First-principles data

We ran r²SCAN+U on KVMo2O8 (C2/c) and found that its site-averaged V spin moment (incl. induced contributions) is 2 μB.
When Ba$_{3}$SrPtBi$_{2}$ (Immm) is calculated with r²SCAN+rVV10 shifted to the HSE06 gap, the calculated absorption onset relative to the band gap is 0.31 eV, the E$_{onset}$ (direct absorption, α = 10/μm) is 1.35 eV, the linear absorption coefficient (direct transitions, 589 nm) is 37 per μm and the ideal solar cell efficiency for a 0.5 μm thick absorber with direct absorption only is 19.6 %.
When chalcopyrite LiInTe$_{2}$ is calculated with r²SCAN+rVV10, the Li-site V$_{zz}$ is 0.022 ×10²¹ V/m², the electric field gradient asymmetry η at the lithium nucleus is 0.00, the abs(C$_{Q}$) for Li is 0.022 MHz, the highest ν$_{NQR}$(Li) is 0.011 MHz, the In-site V$_{zz}$ is 0.37 ×10²¹ V/m² and the electric field gradient asymmetry η at the indium nucleus is 0.00.
We ran r²SCAN+rVV10 on BaIn$_{2}$Te$_{4}$ (I4/m) and found that its formation energy from the elements is -0.87 eV per atom.
When Ba2AlTaO6 (R-3m) is calculated with DFT (r2SCAN), the ⟨V$_{Bader}$⟩(Ba) is 21.7 Å3, the ⟨V$_{Bader}$⟩(Al) is 3.3 Å3, the ⟨V$_{Bader}$⟩(Ta) is 8.9 Å3 and the ⟨V$_{Bader}$⟩(O) is 13.2 Å3.
When C8H17N3O5 (P21) is calculated with r²SCAN+rVV10, the ⟨V$_{Bader}$⟩(C) is 7.2 Å3, the ⟨V$_{Bader}$⟩(H) is 4.8 Å3, the ⟨V$_{Bader}$⟩(O) is 17.7 Å3 and the ⟨V$_{Bader}$⟩(N) is 13.4 Å3.
We ran DFT (r2SCAN) on FeRuPtAl (F$\bar{4}$3m) and found that its absorption cross section per particle volume (C$_{abs}$/V) for a small sphere immersed in water, 400 to 700 nm is 9.7 μm²/μm³ and its absorption cross section per particle volume (C$_{abs}$/V) for a small sphere immersed in water, 700 to 1350 nm is 4.4 μm²/μm³.
When (NH$_{4}$)$_{2}$PuCl$_{6}$ (Fm$\bar{3}$m) is calculated with r²SCAN+rVV10 shifted to the HSE06 gap, the n(0) is 1.73, the optical dielectric constant is 3.01, the n(589 nm) is 1.77, the ν$_{d}$ is 31, the E$_{onset}$ (direct absorption, α = 1/μm) is 3.40 eV and the calculated absorption onset relative to the band gap is 0.35 eV.
We ran r²SCAN+rVV10 on C17H16O4 (P1) and found that its DOS effective mass m$_{d}$* of the conduction band is 8.3 m₀, its N$_{C}$ (300 K) is 6e+20 cm^-3, its gap to the next-higher conduction band is 0.37 eV, its hole effective mass is 5.2 m₀, its valence-band density-of-states effective mass is 7.6 m₀ and its effective density of states in the valence band at 300 K is 5.3e+20 cm^-3.
When Mg$_{2}$TiTa$_{2}$N$_{6}$ (C2/m) is calculated with hybrid DFT (HSE06), the calculated lowest direct bandgap is 2.23 eV, the calculated band gap in the presence of spin-orbit coupling is 1.65 eV and the calculated smallest same-k valence-to-conduction gap with SOC is 2.24 eV.
We ran r²SCAN + spin-orbit coupling on Na$_{4}$P$_{2}$Se$_{6}$ (C2/m) and found that its r2SCAN+SOC band gap is 2.17 eV.
When AuVTe$_{4}$ (P2/m) is calculated with r²SCAN+rVV10, the formation energy from the elements is -0.28 eV per atom.
We ran r²SCAN+rVV10 on Tl$_{4}$PoSe$_{5}$ (I4/m) and found that its product of resistivity and electron mean free path along the least favourable axis is 32.6 ×10⁻¹⁶ Ω m².
When ScNi$_{2}$Ge (Cmcm) is calculated with DFT (r2SCAN), the nearest-neighbour bond length d(Ni–Ge) is 2.38 Å and the nearest-neighbour bond length d(Sc–Ge) is 2.70 Å.
We ran DFT (r2SCAN) on Ba$_{2}$ZnPtO$_{6}$ (Fm$\bar{3}$m) and found that its reflectivity (450 nm) is 15 %, its reflectivity (550 nm) is 9 %, its reflectivity (633 nm) is 25 % and its reflectivity (650 nm) is 27 %.
When AgReF$_{6}$ (R$\bar{3}$) is calculated with DFT (r2SCAN), the effective density of states in the valence band at 300 K is 1e+20 cm^-3, the valence-band separation E$_{v1}$ − E$_{v2}$ within the VBM spin channel is 0.14 eV and the energy distance to the opposite-spin VBM is 0.96 eV.